{"formula": "UFe₄Si₄", "sg": "I4/m, no. 87", "case": "ε_biax = +2.4% in the (001) plane", "xc": "DFT-PBEsol", "remark": "not the ground state; doubtful", "shortest distance from U to its first shell of neighbours [Å]": 3.112, "strain normal to the (001) plane [%]": -1.869}